Computed values

Hf₂Nb₅N₇ in C2/m; PET-OMAD-S (machine-learned potential); VRH shear modulus G: 141.4 GPa; isotropic Young's modulus in the Voigt–Reuss–Hill (VRH) scheme: 360.8 GPa
CeLaFe₂Pb₂ in P4mm; PET-OMat-S (machine-learned potential); VRH shear modulus G: 17.94 GPa; isotropic Young's modulus in the Voigt–Reuss–Hill (VRH) scheme: 47.81 GPa; second-order elastic constant C11: 98.30 GPa; second-order elastic constant C12: 18.79 GPa; second-order elastic constant C13: 24.95 GPa; second-order elastic constant C33: 94.48 GPa
PtNiAl₃ in P3m1; PET-OMat-S (machine-learned potential); VRH shear modulus G: 76.20 GPa; isotropic Young's modulus in the Voigt–Reuss–Hill (VRH) scheme: 193.4 GPa; second-order elastic constant C11: 228.3 GPa; second-order elastic constant C12: 97.01 GPa; second-order elastic constant C13: 80.74 GPa; second-order elastic constant C33: 287.9 GPa
Ga₂AlSb₃ in P3m1; GGA-PBE; VRH shear modulus G: 27.07 GPa; isotropic Young's modulus in the Voigt–Reuss–Hill (VRH) scheme: 67.36 GPa; second-order elastic constant C11: 83.89 GPa; second-order elastic constant C12: 25.62 GPa; second-order elastic constant C13: 20.62 GPa; second-order elastic constant C33: 93.45 GPa
ordered Zr₀.₂₅Hf₀.₇₅O₂ in Cm; SevenNet-l3i5 (machine-learned potential); VRH shear modulus G: 44.23 GPa; isotropic Young's modulus in the Voigt–Reuss–Hill (VRH) scheme: 122.7 GPa; Hill-averaged Poisson ratio: 0.388; longitudinal sound velocity v_l (polycrystalline): 5.751 km/s; transverse acoustic velocity v_T in polycrystalline form: 2.464 km/s; Debye temperature Θ_D from the average sound velocity: 341.3 K
lithium aluminum disulfide in R3̄m; PET-OMat-S (machine-learned potential); VRH shear modulus G: 44.40 GPa; isotropic Young's modulus in the Voigt–Reuss–Hill (VRH) scheme: 108.3 GPa; second-order elastic constant C11: 158.0 GPa; second-order elastic constant C12: 38.21 GPa; second-order elastic constant C13: 20.93 GPa; second-order elastic constant C33: 115.2 GPa
cubic perovskite lead hafnate; GGA-PBEsol; VRH shear modulus G: 92.79 GPa; isotropic Young's modulus in the Voigt–Reuss–Hill (VRH) scheme: 237.8 GPa; second-order elastic constant C11: 357.7 GPa; second-order elastic constant C12: 93.17 GPa; second-order elastic constant C44: 72.96 GPa
ZrTi4N5 in R-3m; PET-OMAD-S (machine-learned potential); VRH shear modulus G: 153.9 GPa; isotropic Young's modulus in the Voigt–Reuss–Hill (VRH) scheme: 385.9 GPa; second-order elastic constant C11: 452.8 GPa; second-order elastic constant C12: 144.6 GPa; second-order elastic constant C13: 184.3 GPa; second-order elastic constant C33: 416.3 GPa
cubic zinc indium sulfide; PET-OMat-S (machine-learned potential); VRH shear modulus G: 29.56 GPa; isotropic Young's modulus in the Voigt–Reuss–Hill (VRH) scheme: 77.23 GPa; second-order elastic constant C11: 90.37 GPa; second-order elastic constant C12: 54.46 GPa; second-order elastic constant C44: 41.29 GPa; Hill-averaged Poisson ratio: 0.306
GdYN₂ in P6̄m2; PET-OMat-S (machine-learned potential); VRH shear modulus G: 43.53 GPa; isotropic Young's modulus in the Voigt–Reuss–Hill (VRH) scheme: 116.9 GPa; second-order elastic constant C11: 161.8 GPa; second-order elastic constant C12: 129.5 GPa; second-order elastic constant C13: 71.70 GPa; second-order elastic constant C33: 245.2 GPa
InB₅N₆ in P6̄2m; PET-OMat-S+D3(BJ) (machine-learned potential); VRH shear modulus G: 82.86 GPa; isotropic Young's modulus in the Voigt–Reuss–Hill (VRH) scheme: 209.9 GPa; second-order elastic constant C11: 730.3 GPa; second-order elastic constant C12: 244.6 GPa; second-order elastic constant C13: 3.23 GPa; second-order elastic constant C33: 84.14 GPa
InGaAlAs₃ in P3m1; SevenNet-0 (machine-learned potential); VRH shear modulus G: 22.05 GPa; isotropic Young's modulus in the Voigt–Reuss–Hill (VRH) scheme: 58.07 GPa; second-order elastic constant C11: 86.32 GPa; second-order elastic constant C12: 38.23 GPa; second-order elastic constant C13: 33.01 GPa; second-order elastic constant C33: 94.62 GPa